First-principles data

Calculations on Ga5As3S3 [Cm] with r²SCAN+rVV10 yield an enthalpy of formation of -0.59 eV/atom.

Calculations on the barium lutetium oxide BaLu2O4 [Cmcm] with DFT (r2SCAN) yield an enthalpy of formation of -3.53 eV/atom.

Calculations on Ag2BeSiTe4 [I-4] with r²SCANh yield an enthalpy of formation of -0.24 eV/atom.

Calculations on NiTeO3 [R-3] with r²SCAN+U yield an enthalpy of formation of -1.21 eV/atom.

With DFT (r2SCAN), we obtain for InGa3N4 [P-43m] an enthalpy of formation of -0.46 eV/atom.

Calculations on the copper beryllium gallium telluride CuBe2GaTe4 [I-42m] with HSE06+D3 yield an enthalpy of formation of -0.38 eV/atom.

With optB86b-vdW, we obtain for the copper thallium phosphide CuTl2P [R3m] an enthalpy of formation of -0.02 eV/atom.

Calculations on the Y-Ga compound Y5Ga3 [P6_3/mcm] with DFT (r2SCAN) yield an enthalpy of formation of -0.59 eV/atom.

With optB86b-vdW, we obtain for arsenopyrite-type RhSb2 an enthalpy of formation of -0.42 eV/atom.

Calculations on Rb3FeO3 [C2/m] with DFT (r2SCAN) yield an enthalpy of formation of -1.57 eV/atom.

Calculations on Ca2Co4Ge3P [P4mm] with DFT (PBEsol) yield an enthalpy of formation of -0.64 eV/atom.

Calculations on RhSbAs [P21/c] with r²SCAN+rVV10 yield an enthalpy of formation of -0.57 eV/atom.

With DFT (r2SCAN), we obtain for Fe8Ga [R-3] an enthalpy of formation of -0.06 eV/atom.

Calculations on the strontium cadmium sulfide SrCdS2 [Pnma] with DFT (r2SCAN) yield an enthalpy of formation of -1.59 eV/atom.

Calculations on Ta3W2Os [P-3m1] with DFT (r2SCAN) yield an enthalpy of formation of -0.28 eV/atom.

Calculations on Hf2Ti3C4 [C2/m] with DFT (r2SCAN) yield an enthalpy of formation of -0.97 eV/atom.

With DFT (r2SCAN), we obtain for Ba4Nb2WO12 [R-3m] an enthalpy of formation of -3.09 eV/atom.

With DFT (r2SCAN), we obtain for CsP3O8 [P-3] an enthalpy of formation of -2.25 eV/atom.

With HSE06+D3, we obtain for the indium gallium sulfide InGaS3 [Cmc2_1] an enthalpy of formation of -0.78 eV/atom.

With hybrid DFT (HSE06), we obtain for ThB4O8 [C2/c] an enthalpy of formation of -2.86 eV/atom.

Experimentally, POBr3 (Pnma) has a formation enthalpy of -0.92713 eV/atom (298 K). With HSE06+D3, we obtain for POBr3 [Pnma] an enthalpy of formation of -0.82 eV/atom.

With DFT (r2SCAN), we obtain for LiHf2N3 [Cmcm] an enthalpy of formation of -1.66 eV/atom.

With DFT (r2SCAN), we obtain for Sc2AsTe [P63/mmc] an enthalpy of formation of -1.55 eV/atom.

With DFT (r2SCAN), we obtain for Li3AuTl2 [P3m1] an enthalpy of formation of -0.28 eV/atom.

With r²SCAN+U, we obtain for GeV2O6 [P4_2/mnm] an enthalpy of formation of -2.28 eV/atom.

With hybrid DFT (HSE06), we obtain for Bi3AsSe3 [P2_1/m] an enthalpy of formation of -0.23 eV/atom.

Calculations on the Sr-Pd-Sn compound Sr2Pd2Sn [Fdd2] with DFT (r2SCAN) yield an enthalpy of formation of -0.79 eV/atom.

Calculations on LaP3O9 [C222_1] with hybrid DFT (HSE06) yield an enthalpy of formation of -2.66 eV/atom.

With DFT (r2SCAN), we obtain for HfCoBe [Pnma] an enthalpy of formation of -0.28 eV/atom.

Calculations on the yttrium bismuth tin oxide YBiSn2O7 [Imma] with r²SCAN+rVV10 yield an enthalpy of formation of -2.31 eV/atom.

With DFT (r2SCAN), we obtain for the hafnium boride Hf3B4 [Immm] an enthalpy of formation of -0.91 eV/atom.

With DFT (r2SCAN), we obtain for the Y-Mn-Ga-Al compound YMn4Ga4Al4 [I4/mmm] an enthalpy of formation of -0.33 eV/atom.